First-principles data

Q: What does PBE0-D3(BJ)/SMD//B3LYP-D4 with no outer waters give for the aqueous conversion of [In(C2H7NO)2(H2O)2]³⁺ (distorted octahedral, singlet, ligand bound by 2 alcohol OH and 2 amine N, protonated at coordinated alcohol O ×2) to [In(C2H7NO)2(H2O)4]³⁺ (pentagonal bipyramidal, singlet, ligand bound by 1 alcohol OH and 2 amine N, protonated at alcohol O and coordinated alcohol O) (balanced by liquid water; ligand, in any protonation state: ethanolamine) (remark: not checked against measurements)?
A: The standard-state Gibbs free energy change (25 °C) is 27.3 kJ/mol.

Task: estimate the r2SCAN result for interstitial O in α-quartz SiO2 (P3221) (charge -2, C1 symmetry, local vibrational mode: the only one, mainly a stretch of Si-O, in a phonon gap) (remark: its lab check passed, but had no case like this; may lie within the host's longitudinal optical band).
Answer: ν_harm 897 1/cm, harmonic mode frequency ω (72-site supercell, Brillouin zone sampled at one point) 927 1/cm and harmonic frequency with one ²⁸Si atom 1.67 Å from the defect's O replaced by ³⁰Si 889 1/cm

Q: What does HSE06 on r²SCAN geometries give for a Ga atom (bonded to 5 O at 1.85 to 2.09 Å) in amorphous In-Ga-O with In:Ga = 1:1 (defect-free, quenched sample 3) (remark: such values missed their lab check; a learned potential made the glass)?
A: The nuclear quadrupole coupling constant C_Q of ⁷¹Ga is -20.3 MHz.

Q: What does r²SCAN-D4//ωB97X-D3(BJ) give for the gas-phase ion-pair formation e⁻ + SnH2(NH2) → SnH2⁺ (as loosely held pieces) + NH2⁻ + e⁻ (remark: not checked against measurements)?
A: The reaction threshold energy from thermochemistry at 0 K is 9.43 eV.

Q: What does HSE06 on r²SCAN+rVV10 geometries give for monoclinic (P21/c) ZrO2 with Ca on 3.12% of the cation sites and compensating vacancies on 1.56% of the O sites (clamped to the polar phase's (111) plane at +2% biaxial strain, in its own lowest orientation, one quasi-random Zr31CaO63 cell) (remark: not checked against measurements)?
A: The highest occupied level relative to that of the polar Pca2_1 film, aligned at the anions is -0.16 eV and the conduction band minimum relative to that of the polar Pca21 film (aligned at the anions) is -0.07 eV.

Q: What does rev-vdW-DF2 give for PH* dissociation into H* + P* over Si-terminated PtSi(011) (axis order b < a < c) (remark: this method missed its lab check)?
A: The E_a from the adsorbed reactant is 0.58 eV.

Q: What does LAK on r²SCAN geometries give for an O atom (of a hydroxyl; neighbours Zn at 2.03 Å (which has 4 O), Zn at 2.07 Å (4 O), In at 2.33 Å (6 O); H at 0.965 Å; 0.97 Å from the defect) at interstitial H (charge +1; as a hydroxyl; nearest metals Zn at 2.6 Å, Zn at 2.6 Å, Zn at 2.7 Å, In at 2.9 Å and Ga at 3.1 Å) in amorphous phase of InGaZnO₄ (270 K/ps quench) (remark: such values missed their lab check; a learned potential made the glass)?
A: The ¹⁷O C_Q is -7.21 MHz and the η (EFG) is 0.34.

Q: What does LDA give for a vdW stack of 4 WS₂ monolayers in AbA/BcB/AbA/BaB registry (sites lettered from the bottom, anions in capitals) (remark: not checked against measurements)?
A: The atom-averaged electrostatic potential of layer 2 minus that of layer 1 (counting from the bottom) is -65.6 mV, the atom-averaged electrostatic potential of layer 3 minus that of layer 2 (counting from the bottom) is 76.9 mV and the atom-averaged electrostatic potential of layer 4 minus that of layer 3 (counting from the bottom) is -12.3 mV.

Task: estimate the LAK on r²SCAN geometries result for a Ga atom (neighbours O at 1.85, 1.89, 1.92, 1.97 and 2.11 Å; nearest metal Ga at 2.91 Å; 4.99 Å from the defect) at an O vacancy (charge +1; the missing O was bonded to 1 In and 3 Ga; nearest metals Ga at 1.9 Å, Ga at 2.2 Å, Ga at 2.3 Å, In at 2.5 Å and Ga at 3.4 Å) in amorphous In-Ga oxide (In:Ga = 1:5) (remark: not checked against measurements; a learned potential made the glass; the isotropic part lacks core polarization; this form is never the stable one in HSE06).
Answer: A_iso(⁶⁹Ga) 96.0 MHz, ⁶⁹Ga hyperfine tensor principal component with the smallest absolute value 93.0 MHz, intermediate-magnitude principal value of the ⁶⁹Ga hyperfine tensor 93.0 MHz and ⁶⁹Ga hyperfine principal value (largest in magnitude) 103 MHz

Q: What does HSE06 on r²SCAN geometries give for interstitial H (charge 0; as H on metal; nearest metals Zn at 1.6 Å, Zn at 2.1 Å, Zn at 2.8 Å, Zn at 3.2 Å and In at 3.3 Å) in amorphous In-Ga-Zn oxide (In:Ga:Zn = 1:1:2) (remark: not checked against measurements; a learned potential made the glass; the structure isn't a minimum in HSE06; this form is never the stable one in HSE06)?
A: The overall ESR hyperfine broadening from In, Ga and H nuclei (standard deviation σ) is 16.1 mT, the square root of the second central moment of the full EPR spectrum due to In, Ga and H hyperfine interactions without the nucleus contributing most is 4.6 mT and the spin participation ratio (as a fraction of a cell of about 160 atoms) is 0.036.

Task: estimate the r²SCAN with semicore states result for an O atom (bonded to 1 Ga and 3 Zn at 1.97 to 2.05 Å) in amorphous indium gallium zinc oxide with an atomic ratio of In:Ga:Zn = 1:3:6 (defect-free, quenched sample 4) (remark: such values missed their lab check; a learned potential made the glass).
Answer: ¹⁷O C_Q 1.48 MHz

Task: estimate the r²SCAN on r²SCAN+rVV10 geometries result for a surface O atom (bonded to H and 2 Ga; donating an H bond to O; 0.2 Å below the adsorbate-free surface's top heavy atom) beside reacted hexafluoroacetylacetone (enol) (split into C5HF6O2 (on Ga and O) and H (on O)) on bare (010)-oriented β-Ga₂O₃ surface (coverage 0.73 per nm²) (remark: the surface is metastable, as it has a lower form; other products may be lower).
Answer: ground-state partial charge on O from Bader analysis -1.35 e and Q_Bader of O (final state, incl. core-hole charge) -0.84 e

Q: What does RPBE//r²SCAN+rVV10 give for the etch step (*Si)SiF3 + H2O(g) → *SiH + SiF3(OH)(g) (H2O breaking the last Si-Si back bond; once the site has reacted with 2 F2) on Si(111) surface with each topmost Si atom bonded to one F atom (1.15 nm² cell) (remark: r2SCAN+rVV10 missed its lab check on barriers; an adsorbed atom starts beneath the surface; may include the relief of strain in an etched pit; other bonds change too)?
A: The reverse barrier from the adsorbed products is 2.59 eV.

Q: What does TASK on r²SCAN geometries give for bulk SiGe (F-43m) in which Sb substitutes for 6.25% of the Ge (N_Sb = 1.5×10²¹ cm⁻³) (ordered alloy, periodic array of neutral dopants, at the undoped r2SCAN lattice, no spin-orbit coupling) (remark: not checked against measurements; the sampled k-points may miss some valleys)?
A: The Fermi energy above the conduction band edge for jellium doping of the pure host to the same electron density is 0.376 eV.

Q: What does r²SCAN-D4//ωB97X-D3(BJ) give for the reaction MnOBr(g) + e⁻ → MnBr⁺(g) + O(g) + 2e⁻ (remark: not checked against measurements)?
A: The reaction threshold energy from thermochemistry at 0 K is 12.06 eV.

Q: What does r²SCAN+rVV10 give for the ligand transfer O* + PCl3 → O-PCl2* + Cl*, which hands Cl to a top Hf atom (originally bonded to 6 O) on bare monoclinic HfO2(-111) (1.31 nm² cell)?
A: The q_Bader(Hf, reacting atom) at the TS is 2.71 e, the q_Bader(O, reacting atom) at the TS is -1.47 e, the q_Bader(P, reacting atom) at the TS is 1.65 e and the q_Bader(Cl, reacting atom) at the TS is -0.60 e.

Q: What does harmonic transition-state theory on RPBE//rev-vdW-DF2 give for CH₃CHOH(ads) → CH₂CHOH(ads) + H(ads) on the Ir(111) surface?
A: The 200 °C forward rate constant, log10(k/s⁻¹) is 5.6, the 300 °C forward rate constant, log10(k/s⁻¹) is 6.9, the 400 °C forward rate constant, log10(k/s⁻¹) is 7.7 and the log₁₀(k_−1/s⁻¹), reverse step, per site with θ = 1 for each reacting adsorbate, T = 300 °C is 6.5.

Task: estimate the HSE06 on r²SCAN geometries result for an O atom (bonded to 1 In and 3 Zn; 3.01 Å from the defect) at an O vacancy (charge 0; the missing O was bonded to 4 In; nearest metals In at 1.7 Å, In at 1.8 Å, In at 2.5 Å, Zn at 2.9 Å and In at 2.9 Å) in amorphous In-Zn oxide (In:Zn = 1:2) (remark: such values missed their lab check; a learned potential made the glass; includes a lasting rearrangement of the glass).
Answer: ¹⁷O C_Q -2.86 MHz

Q: What does TASK give for amorphous In-Ga-Sn-Zn oxide (In:Ga:Sn:Zn = 2:1:1:2) (remark: a learned potential made the glass; not checked against measurements)?
A: The average effective mass of electrons is 0.265 m_0.

Task: estimate the RPBE result for O at the coincidence interface of Ir(111) with cubic (3C) SiC(111) terminated by Si (one solute atom per 0.77 nm², matched at 4:3 surface cells, rotated by 30°, SiC strained by 1.9% and 1.9%) (remark: not checked against measurements; an idealized interface, with no sites tried inside the SiC).
Answer: ΔE_seg for the most stable segregation site, bulk Ir substitutional reference (negative = attractive) -2.38 eV

Q: What does HSE06//r²SCAN+rVV10 give for the removal of one surface atom as PH3(g) on initially bare InP(110), after adsorbing 16.3 H per nm² (1.47 nm² cell) (remark: not checked against measurements; a rebuilt layer, which a real surface needn't reach; an upper bound)?
A: The minimum removal energy over the sites sampled, any ligands coming from the surface is 1.14 eV.

Q: What does RPBE//rev-vdW-DF2 give for the reaction Al(CH3)3* → Al(CH3)2* + CH3* on Al/Ni-terminated NiAl(110) precovered with 22.4 Ni per nm² (0.94 nm² cell) (remark: the surface itself rearranges)?
A: The TS energy vs. gas-phase reactant is -1.07 eV and the change in transition-state energy from the clean surface, with both energies relative to the gas is -1.31 eV.

Task: estimate the RPBE on rescaled r²SCAN geometries result for a free-standing 0.9 nm thick (010) film of TiSi2 (Cmcm) (6 atomic layers, both faces Si-terminated and cut 1.99 Å above the next Ti layer, 300 K, current along [100]) (remark: not checked against measurements).
Answer: ballistic conductance per width G/W at -0.2 eV relative to the Fermi level 10.9 G₀/nm, ballistic conductance per width G/W at -0.1 eV relative to the Fermi level 11.3 G₀/nm, ballistic conductance per width G/W at +0.1 eV relative to the Fermi level 8.57 G₀/nm and ballistic conductance per width G/W at +0.2 eV relative to the Fermi level 7.66 G₀/nm

Task: estimate the PBE0-D3(BJ)//ωB97X-D3(BJ) result for gaseous AlH(OSiMe3) (name: hydrido(trimethylsiloxo)aluminium) (remark: not checked against measurements).
Answer: vertical ionization energy 7.65 eV, ionization energy (adiabatic, cation rearranged) 6.45 eV, electron affinity at the fixed neutral geometry 0.70 eV, EA_adiab 1.12 eV and VDE of the anion 1.56 eV

Q: What does r²SCAN-D4//ωB97X-D3(BJ) give for gaseous SiHF3 (name: trifluorosilane) (remark: not checked against measurements; the ion is at best metastable)?
A: The VDE of the anion is 1.89 eV.

Q: What does RPBE give for Mo self-diffusion along the Σ9 (114)[1-10] symmetric tilt grain boundary in bcc Mo (remark: the same calculation in r2SCAN missed its lab check)?
A: The diffusion activation energy along [11̄0], including any defect formation is 1.91 eV, the diffusion activation energy along [221̄], including any defect formation is 2.25 eV and the activation energy in the easiest direction minus the bulk value is -2.04 eV.

Task: estimate the DD-RSH-CAM result for a substitutional K dopant (K_C) in carbon (C) (Fd3̄m) (remark: this charge state isn't settled).
Answer: distance between K and its nearest neighbor C in the +2 charge state 1.97 angstrom and K displacement from the ideal lattice site, charge state +2 0.15 angstrom

Q: What does rev-vdW-DF2 give for C2 adsorbed on the Ni(111) surface (remark: this method missed its lab check)?
A: The formation energy with CH₄(g) and H₂(g) as reference states is 3.58 eV.

Q: What does r2SCAN give for ZrO₂:Si (Pca2₁, Si on 6.25% of cation sites) ((111) film at 0% biaxial strain, one quasi-random Zr30Si2O64 cell, uniform polarization reversal with oxygen crossing the cation planes, through Pbcm) (remark: not checked against measurements)?
A: The energy barrier for polarization reversal is 184.2 meV per formula unit, the E_reversed − E_initial (dopants fixed in place) is 0.2 meV per formula unit and the P_sp (half the switching charge along c) is 81.0 μC cm⁻².

Q: What does ωB97M-V//ωB97X-D3(BJ) give for gaseous GeH2(PH3) (name: dihydrido(phosphine)germanium)?
A: The Ge-centred 4p character of the orbital holding the additional electron in the fragmented anion is 95 % and the ⟨r²⟩^(1/2) of the extra electron's orbital in the dissociated anion is 2.2 angstrom.

Q: What does r²SCAN+rVV10 give for the reaction Y-O + H2O → Y-OH + H-O of one molecule with one Y-O bond in a-Y₂Si₂O₇ (at one 2.31 Å bond picked as typical, with the attacked Y bonded to 7 O, and the leaving O to 1 Si and 2 Y at angles of 87° and 127° to the bond) (remark: a learned potential made the glass; other bonds change too; the highest of 2 saddles; the H passes by way of another atom; rough, as the saddle's unstable mode wasn't resolved; the attacked bond doesn't fully break)?
A: The zero-point energy correction to the transition-state energy relative to the free gas and the empty glass is 0.09 eV.

Task: estimate the DLPNO-CCSD(T)/CBS//B3LYP-D4 plus ωB97M-V/SMD solvation with no outer waters result for the reaction of [Zr(OH)₂(H₂O)₆]²⁺ with HF in water to give [ZrF(OH)(H₂O)₆]²⁺ and H₂O (remark: not checked against measurements, and ωB97M-V/SMD's mean absolute error on binding constants is 8.1 log units).
Answer: log10(K_eq) at T = 25 °C 10.0